Simulation summary

Ag3K2CsSb2 [No. 166]
functional: r2SCAN+rVV10
B/G ratio: 1.79
longitudinal wave velocity: 2.84 km s⁻¹
transverse acoustic velocity: 1.61 km s⁻¹
mean sound speed: 1.79 km s⁻¹
Debye temperature θ_D: 168 K
minimum lattice contribution to the thermal conductivity: 0.34 W m⁻¹ K⁻¹

Ca2ScTaN4 [P2/m]
functional: DFT (r2SCAN)
splitting of the top two valence bands: 0.08 eV

Ag3F4 [I-42d]
functional: DFT (r2SCAN)
magnetic moment at the F site: 0.09 μB

WTaTe4 [No. 8]
functional: r2SCAN+rVV10
elastic tensor component C11: 48.9 GPa
elastic tensor component C12: 32.0 GPa
elastic tensor component C13: 31.3 GPa
elastic tensor component C22: 118 GPa
elastic tensor component C23: 40.2 GPa
elastic tensor component C33: 133 GPa

Sc2Ti4Sn3N3 [C2/c]
functional: DFT (r2SCAN)
ΔE_f: -1.24 eV per atom

C13H9Fe2NO6S [No. 2]
functional: r2SCAN+rVV10 shifted to the HSE06 gap
direct absorption onset at α = 1 μm⁻¹: 3.36 eV
calculated onset–gap separation (E_onset − E_gap): 0.02 eV
direct absorption onset at α = 10 μm⁻¹: 3.38 eV
direct-transition absorption coefficient α(589 nm): 0.00 per μm
ideal PCE at 0.5 μm absorber thickness (direct transitions only): 1.9 %

La2AgIn8 [P4/mmm]
functional: DFT (r2SCAN)
La 5d orbital occupancy per atom: 2.5
band center ε_5d − E_F of occupied La states: -2.26 eV
La 4f orbital occupancy per atom: 0.2
band center ε_4f − E_F of occupied La states: -1.14 eV
Ag 4d orbital occupancy per atom: 9.7
band center ε_4d − E_F of occupied Ag states: -5.69 eV

CoMg4La [No. 51]
functional: DFT (r2SCAN)
V/N: 22.7 Å³/atom

PaAuKTe3 [No. 63]
functional: r2SCAN+rVV10
net spin moment: 0.00 μB per atom

La3O7P [No. 12]
functional: hybrid DFT (HSE06)
calculated band gap: 5.57 eV

HgNbBr6 [C2/m]
functional: r2SCAN+rVV10
absolute value of the spin moment μ_S at the Nb site (SOC included): 0.55 μB

Rh7Mo [No. 225]
functional: DFT (r2SCAN)
shortest Mo–Rh distance: 2.70 Å
shortest Rh–Rh bond length: 2.70 Å